r2SCAN predicts that RbBaFe₄P₄ (space group Cmmm) has a ρ of 4.82 g/cc, an energy relative to the most stable decomposition products of 5 meV atom⁻¹, an energy of cohesion of 4.14 eV per atom and a DOS at EF of 0.65 per eV per atom.